Computed values

LDA (VWN) predicts that UCuP2 [I4/mmm] has a density of states N(E) averaged over approximately E_F ± 0.2 eV of 1.387 states/eV per atom, a spin polarisation near the Fermi level of 58.13 % and a max. atomic spin moment m_s of 1.320 Bohr magnetons.
DFT-PBEsol gives Nb2TiTa5 [#44] a density of states N(E) averaged over approximately E_F ± 0.2 eV of 1.440 states/eV per atom.